First-principles data

| compound | symmetry | theory | remark | result |
|---|---|---|---|---|
| rhombohedral NaIBr₆ | R3̄, No. 148 | PET-MAD-S 1.6+D3(BJ) (machine-learned potential) | without LO-TO splitting | top zone-centre optical mode 210 cm-1 |
| Sr2HfS4 | Pbam | DD-RSH-CAM | - | calculated minimum direct band gap 2.924 eV |
| monoclinic ordered AlTe₀.₅S₀.₅ | C2/m, No. 12 | HSE06+D3(BJ) | - | me* 0.40 m₀ |
| tetragonal Sc-Zr-Ni-Zn compound ScZrNiZn | P4mm, No. 99 | WC | - | calculated band gap 0.00 eV |